Calculated properties

When neutral interstitial Li (Li<sub>i</sub>) in H6 Mg1 Sr2 in P-3m1 (supercell of 27 atoms) is calculated with PBE+D3(BJ) (remark: doubtful), the net spin moment of the cell is 0.404 μB and the largest spin moment on one atom is 0.014 μB. We ran rSCAN on Pb substituting for Ga (Pb<sub>Ga</sub>) (next to 1 As and 3 P) in Al1 As1 Ga2 P2 in P3m1 (on 1 of 8 sublattice sites) (remark: doubtful: the moment doesn't fit the electron count, so bands are partly filled on this k-mesh) and found that its net spin moment of the cell is 0.557 μB and its largest spin moment on one atom is 0.062 μB. We ran PBE on Nb substituting for Ti (site 1 of 2) in HfZrTi2O8 in Pmm2 (1 in 4) (remark: doubtful) and found that its net spin moment of the cell is 0.250 μB and its largest spin moment on one atom is 0.059 μB. When Au substituting for Cd (Au<sub>Cd</sub>) in defect chalcopyrite CdAl<sub>2</sub>Se<sub>4</sub> in I-4 (on 1 of 5 sublattice sites) is calculated with r²SCAN, the net spin moment of the cell is 0.999 μB and the largest spin moment on one atom is 0.249 μB. When a neutral Sn vacancy in SnSi5C6 in P3m1 (48-atom cell) is calculated with PBEsol (remark: doubtful: the moment doesn't fit the electron count, so bands are partly filled on this k-mesh), the net spin moment of the cell is 1.125 μB and the largest spin moment on one atom is 0.326 μB. When a neutral In-on-As antisite defect (In<sub>As</sub>) (site 3 of 3) in ordered InP<sub>0.4</sub>As<sub>0.6</sub> in Cm (supercell of 30 atoms) is calculated with PBEsol (remark: doubtful: the moment doesn't fit the electron count, so bands are partly filled on this k-mesh), the net spin moment of the cell is 0.533 μB and the largest spin moment on one atom is 0.079 μB. We ran PBE+D3 on a neutral vacancy on the Ca sublattice (V<sub>Ca</sub>) (next to 6 Cl) in a sheet of Ca1 Cl1 F1 (supercell of 36 atoms) and found that its net spin moment of the cell is 0.000 μB and its largest spin moment on one atom is 0.000 μB. We ran PBE on a neutral P vacancy (site 2 of 2) in In2NP in R3m (32-atom cell) (remark: doubtful) and found that its net spin moment of the cell is 0.032 μB and its largest spin moment on one atom is 0.002 μB. We ran r²SCAN on P substituting for S (P<sub>S</sub>) in S2 Sn1 in I4<sub>1</sub>/amd (on 1 of 16 sublattice sites) and found that its net spin moment of the cell is 0.997 μB and its largest spin moment on one atom is 0.318 μB. When a neutral vacancy on the Zr sublattice (V<sub>Zr</sub>) in ferroelectric orthorhombic ZrO<sub>2</sub> (supercell of 24 atoms) is calculated with PBEsol (remark: doubtful), the net spin moment of the cell is 4 μB and the largest spin moment on one atom is 0.813 μB. We ran PBEsol on Sb substituting for Te in MgZnTe2 in P-4m2 (6.25% Sb) (remark: doubtful: the moment doesn't fit the electron count, so bands are partly filled on this k-mesh) and found that its net spin moment of the cell is 0.777 μB and its largest spin moment on one atom is 0.171 μB. When As substituting for Ge in wurtzite SiGe in P63mc (25% As) is calculated with LDA (remark: doubtful), the net spin moment of the cell is 0.066 μB and the largest spin moment on one atom is 0.013 μB.